First-principles data

[r²SCAN ΔSCF on r²SCAN+rVV10 geometries] bare monoclinic ZrO2(-111), C atom (bonded to 2 O and C, and to O of the surface) of intact adsorbed CF3COOH, coverage 0.75 per nm² (remark: not checked against measurements; at best metastable, as a reacted form is lower; a bond of the surface opens): C 1s binding energy shift relative to C bonded to 2 O and C in gas-phase CF3COOH = -1.77 eV, initial-state C 1s binding energy shift with respect to C bound to 2 O and another C in gaseous CF3COOH = 0.37 eV, ΔBE_final-state(C 1s) vs. C bonded to 2 O and C in CF3COOH(g) = -2.14 eV
[PBEsol ΔSCF on r²SCAN+rVV10 geometries] adsorbate-free Ti (0001) facet, C atom (in C5H7O; bonded to 3 H and C; one of 2 alike) of reacted acetylacetone (enol) (split into C5H7O (on Ti), O (on Ti) and H (on Ti)), adsorbed at a surface density of 0.84 × 10¹⁴ per cm² (remark: not checked against measurements; other products may be lower): core-level C 1s binding-energy shift (relative to C bonded to 3 H and C in gaseous Hacac, a mean over 2 such atoms, after adding the adsorbate-free surface's work function) = -1.74 eV